Task: estimate the GW (G₀W₀@PBEsol) result for ordered Al0.5In0.5GaS3 (No. 146) (-1.5% [11-20] uniaxial strain).
Answer: calculated direct band gap 2.141 eV